## Hf4GaSb (P4/mcc)
r2SCAN results
reflectance at 450 nm: 47 %
reflectance at 550 nm: 47 %
reflectance at 633 nm: 48 %
reflectance at 650 nm: 49 %

## Sc6Sn2O (P-3m1)
r2SCAN results
maximum ρλ over the transport axes: 35.0 ×10⁻¹⁶ Ω m²
transport spin polarization P_t: -15 %